We ran r²SCAN+rVV10 on PhSH adsorbed on bare Co(0001) (molecular adsorption, coverage 1.19 nm⁻²) (remark: at best metastable, as a reacted form is lower in r2SCAN+rVV10) and found that its closest bonding distance of adsorbate C to surface Co is 2.02 Å, its closest bonding distance of adsorbate S to surface Co is 2.23 Å, its maximum change in C–C bond length upon adsorption is 0.048 Å, its largest S-H bond length change, adsorbed minus free molecule is 0.042 Å and its largest C-H bond length change, adsorbed minus free molecule is 0.011 Å. We ran rev-vdW-DF2 on CH₃NC(CH₃)NCH₂ adsorbed on the Co/Si-terminated CoSi(100) surface and found that its shortest interfacial C–Co bond, adsorbate C to surface Co is 2.01 Å, its shortest interfacial N–Si bond, adsorbate N to surface Si is 1.79 Å, its shortest interfacial N–Co bond, adsorbate N to surface Co is 1.94 Å, its longest carbon-nitrogen bond length in the adsorbate is 1.47 Å and its d_C–C of the adsorbed species is 1.50 Å.